DFT results

crystal; space group; system; method; remark; result
KCd₂BO₃BrCl; R3; -; DFT-PBEsol; -; calculated smallest direct gap 3.234 eV
In₃AlSe₆; R3; (0001)-plane biaxial strain: +1.5%, cell clamped out of plane; DFT-HSE06; -; calculated smallest direct gap 0.466 eV
Cd5HgS5Se; P3m1; -; vdW-DF3-opt1; doubtful: the gap is so narrow that the bands may be crossed or inverted; calculated smallest direct gap 0.072 eV
BaCaPd₂O₆; Amm2; -; DD-PBE0; -; calculated smallest direct gap 1.554 eV
MgZnS₂; R3̄m; -; DFT (LDA); -; calculated smallest direct gap 2.327 eV
C₅Si₃; Pm; -; DFT-r2SCAN; -; calculated smallest direct gap 2.209 eV
Cu2GeS2Se; Imm2; -; HISS; doubtful; calculated smallest direct gap 1.252 eV
Ga₇AlS₈; P3m1; uniaxially strained by +1% along [112̄0]; HSE06+D3(BJ); -; "calculated smallest direct gap 2.682 eV; energy relative to the unstrained cell 0.737 meV/atom; uniaxial stress, positive in tension 1.127 GPa"
Mg₂Pb₄S₃Se₃; Cm; -; HISS; -; "calculated smallest direct gap 1.400 eV; hole mass (harmonic mean over directions) 0.411 m_e"
Sr6SnS8; Fm-3m; on the lattice of Ca6SnS8; DFT-r2SCAN; -; calculated smallest direct gap 1.377 eV
PbHg2ZnS4; R3m; -; DFT-HSE06; -; calculated smallest direct gap 1.339 eV
MoW2N6; C222; at 0.5 GPa; HSE03+SOC; -; calculated smallest direct gap 1.370 eV
AlO; Imm2; on the lattice of GaO; SG4; -; calculated smallest direct gap 2.506 eV
GaBNAs; Amm2; in the unit cell of AlBNAs; HSE06+D3(BJ); -; calculated smallest direct gap 2.603 eV
MgAl₂TiO₆; R3; uniaxially strained by -2.4% along [0001]; GW (G₀W₀@HSE06); -; calculated smallest direct gap 6.364 eV
BaKAuF₆; C2; -; HSE03; -; calculated smallest direct gap 3.406 eV